Q: What does r2SCAN meta-GGA give for Ti2Pd4Zn3 intermetallic [C2/m, monoclinic]?
A: The second-order elastic constant C11 is 246 GPa, the second-order elastic constant C12 is 146 GPa, the second-order elastic constant C13 is 105 GPa, the second-order elastic constant C22 is 192 GPa, the second-order elastic constant C23 is 147 GPa and the second-order elastic constant C33 is 213 GPa.

Task: estimate the r²SCAN+rVV10 result for Ga2Te2ICl [Cm, monoclinic].
Answer: occupation n_4s per Ga atom 1.1, barycentre of the filled part of the Ga 4s band referenced to the valence band edge E_v -6.81 eV, occupation n_4p per Ga atom 1.8, occupation n_5s per Te atom 1.7, barycentre of the filled part of the Te 5s band referenced to the valence band edge E_v -10.51 eV and occupation n_5p per Te atom 4.1

Task: estimate the r²SCAN+rVV10 result for Ba2CaAg3Sb4 (barium calcium silver antimonide) [P-4m2, tetragonal].
Answer: bare intraband plasma frequency ħω_p 3.98 eV, lowest unscreened intraband plasma energy over electric-field directions 0.18 eV, position of the lowest plasmon resonance 11.13 eV, fraction of incident sunlight absorbed by an opaque specimen 55 %, T_lum (film thickness 10 nm) 35 % and width of the photon-energy range with hyperbolic dispersion 0.92 eV

Q: What does r²SCAN+rVV10 give for C10H10Cl2N2OS [P-1, triclinic]?
A: The H–N nearest-neighbor distance is 1.03 Å, the C–H nearest-neighbor distance is 1.08 Å, the C–O nearest-neighbor distance is 1.23 Å, the C–N nearest-neighbor distance is 1.34 Å, the C–C nearest-neighbor distance is 1.38 Å and the C–S nearest-neighbor distance is 1.67 Å.

Task: estimate the r2SCAN meta-GGA result for Sc3Co7B2 (scandium cobalt boride) [R-3m, rhombohedral].
Answer: B_0 163 GPa

Task: estimate the r²SCAN+U result for Ba3FeO5 (barium iron oxide) [Pnma, orthorhombic].
Answer: shear modulus μ 29.2 GPa, Young's modulus of elasticity 76.3 GPa, transverse contraction ratio 0.31, crystal density 5.75 g/cm^3, bulk modulus B 65.1 GPa and Ranganathan–Ostoja-Starzewski anisotropy index 0.18

Q: What does r2SCAN meta-GGA give for Ca2Ni4SnSb3 (calcium nickel tin antimonide) [P-4m2, tetragonal]?
A: The CIE 1976 lightness is 70, the a* is 5, the CIELAB b* is 9 and the chroma in the CIE L*a*b* colour space is 11.

Task: estimate the r2SCAN meta-GGA result for Rh2PtSb (rhodium platinum antimonide) [Immm, orthorhombic].
Answer: ⟨q_Bader⟩(Rh) -0.15 e, ⟨q_Bader⟩(Pt) -0.47 e and ⟨q_Bader⟩(Sb) 0.77 e